Computed values

r²SCAN gives MgAgAuGa [F-43m, No. 216] a states at Fermi level with spin-orbit coupling of 0.21 per eV per atom. r²SCAN gives Y3Au2Ga7 [Cmmm, No. 65] a states at Fermi level with spin-orbit coupling of 0.40 per eV per atom. r²SCAN predicts that Y3RhPt2Zn2Sn [Amm2, No. 38] has a states at Fermi level with spin-orbit coupling of 0.62 per eV per atom. r²SCAN gives Hf2TiZn [P4/mmm, No. 123] a states at Fermi level with spin-orbit coupling of 0.85 per eV per atom and a cohesive energy with spin-orbit coupling of 4.65 eV/atom. r²SCAN gives ScHfGa2 [Amm2, No. 38] a states at Fermi level with spin-orbit coupling of 0.61 per eV per atom. r2SCAN+rVV10 predicts that In2Bi [P63/mmc, No. 194] has a states at Fermi level with spin-orbit coupling of 0.44 per eV per atom. r²SCAN predicts that Ba2Ag15Sn2 [R-3m, No. 166] has a states at Fermi level with spin-orbit coupling of 0.38 per eV per atom. r²SCAN gives La2GdMg3Pt2Au [Amm2, No. 38] a states at Fermi level with spin-orbit coupling of 0.72 per eV per atom. r²SCAN gives Fe2Co3Pt4 [C2/m, No. 12] a states at Fermi level with spin-orbit coupling of 0.54 per eV per atom and a cohesive energy with spin-orbit coupling of 5.06 eV/atom. r²SCAN predicts that Au3Zn4 [Immm] has a states at Fermi level with spin-orbit coupling of 0.25 per eV per atom. r²SCAN gives In2MoTeO8 [Cmmm, No. 65] a states at Fermi level with spin-orbit coupling of 0.04 per eV per atom. r²SCAN gives ZrIrSn [F-43m] a states at Fermi level with spin-orbit coupling of 1.49 per eV per atom.